compound, symmetry, case, measured, theory, calculated band gap [eV]
L12 NbRu3, Pm-3m, -, "NbRu3 (phase not stated): band gap 0 eV (a metal, no gap)", WC, 0.00
AuAg2Bi4, C2/m, -, -, HSE12s, 0.00
Se2I, C2/m, -, -, r2SCAN+D3(BJ), 0.60
ordered NbS1.5Te0.5, -, ultrathin sheet, -, hybrid DFT (HSE06), 0.00